First-principles data

CaMgAu2Sn in I-4m2 / HSE06 / density of states within about 0.2 eV of the Fermi level 0.476 states/eV per atom
HfSnO4 in Cmmm, no. 65 / EV93 / mean electronic relative permittivity 4.211 / long-wavelength refractive index (mean over directions) 2.052